{"compound": "CoMo₄Ti₅", "space_group": "P4/mmm, No. 123", "method": "r2SCAN+rVV10", "formation energy [eV per atom]": -0.1}